With r2SCAN+rVV10, we obtain for SbSeBr (space group Pnma) an energy separation ΔE to the next valence band of 0.35 eV.
With r2SCAN+U+rVV10, we obtain for MnSn3Br6Cl2 (space group C2/m) a magnetic moment per atom of 0.00 μB/atom.
With DFT-HSE06, we obtain for As2 I4 (space group P-1, #2) a theoretical minimum direct band gap of 2.34 eV, a bandgap calculated with spin–orbit coupling (SOC) of 1.98 eV and a theoretical minimum vertical band gap in the presence of SOC of 2.26 eV.
Calculations on C30H28Cu2N6O12 (space group P-1, #2) with r2SCAN+rVV10 yield an effective density of states in the valence band at 300 K of 4.7e+20 cm⁻³ and a separation of the two highest valence bands in the VBM spin channel of 0.16 eV.